Simulation summary

| compound | case | functional | remark | work function of the uncoated surface [eV] |
|---|---|---|---|---|
| clean copper (111) surface | ordered monolayer of the thiol C11H24S (R-SH → RS* + ½ H2, R = undecyl), 4.55 molecules per square nanometre, with 1 in the computational cell | BEEF-vdW on rev-vdW-DF2 geometries | not checked against measurements | 4.98 |
| clean molybdenum (110) surface | ordered monolayer of the amine C8H19N (R-NH2 → RNH2*, R = octyl), 4.77 molecules per square nanometre, with 1 in the computational cell | optB88-vdW on rev-vdW-DF2 geometries | not checked against measurements; noisy by about 0.05 eV | 4.84 |
| clean silver (111) surface | ordered monolayer of the thiol C12H10S (R-SH → RS* + ½ H2, R = biphenyl-4-yl), 3.47 molecules per square nanometre, with 1 in the computational cell | optB88-vdW on rev-vdW-DF2 geometries | not checked against measurements; noisy by about 0.05 eV | 4.77 |
| clean ruthenium (0001) surface | ordered monolayer of the alkyne C6H10 (R-C≡CH → RCC* + ½ H2, R = butyl), 5.29 molecules per square nanometre, with 1 in the computational cell | optB88-vdW on rev-vdW-DF2 geometries | not checked against measurements; noisy by about 0.05 eV | 5.32 |
| clean tungsten (110) surface | ordered monolayer of the amine C4H11N (R-NH2 → RNH2*, R = butyl), 4.72 molecules per square nanometre, with 1 in the computational cell | optB88-vdW on rev-vdW-DF2 geometries | not checked against measurements; noisy by about 0.05 eV | 5.07 |
| clean iridium (111) surface | ordered monolayer of the thiol C4H10S (R-SH → RS* + ½ H2, R = butyl), 4.49 molecules per square nanometre, with 2 in the computational cell | BEEF-vdW on rev-vdW-DF2 geometries | not checked against measurements | 5.72 |
| clean tantalum (110) surface | ordered monolayer of the carboxylic acid C5H10O2 (R-COOH → RCOO* + ½ H2, R = butyl), 5.21 molecules per square nanometre, with 2 in the computational cell | r2SCAN+rVV10 on rev-vdW-DF2 geometries | not checked against measurements | 5.02 |
| clean gold (111) surface | ordered monolayer of the thiol C4H10S (R-SH → RS* + ½ H2, R = butyl), 4.58 molecules per square nanometre, with 1 in the computational cell | r2SCAN+rVV10 on rev-vdW-DF2 geometries | not checked against measurements; without the herringbone reconstruction | 5.25 |
| adsorbate-free TiN(100) | ordered monolayer of the alkyne C14H26 (R-C≡CH → RCC* + ½ H2, R = dodecyl), 3.2 molecules per square nanometre, with 2 in the computational cell | optB88-vdW on rev-vdW-DF2 geometries | not checked against measurements; noisy by about 0.05 eV | 3.19 |
| clean cobalt (0001) surface | ordered monolayer of the carboxylic acid C3H6O2 (R-COOH → RCOO* + ½ H2, R = ethyl), 5.44 molecules per square nanometre, with 2 in the computational cell | optB88-vdW on rev-vdW-DF2 geometries | not checked against measurements; noisy by about 0.05 eV | 5.22 |